First-principles data

Sc-Fe-Al compound ScFeAl5 in #123, neutral point defect Sc_Al (12-fold site), cell size N_atoms = 28
functional: PBEsol+DMFT
largest long-lived d-shell local moment in the paramagnetic state: 0.306 Bohr magnetons
largest unscreened (instantaneous) d-shell local moment: 1.668 Bohr magnetons

W-Pt-Ni compound W6PtNi in #123
functional: PBEsol+DMFT
largest long-lived d-shell local moment in the paramagnetic state: 0.053 Bohr magnetons
largest unscreened (instantaneous) d-shell local moment: 1.066 Bohr magnetons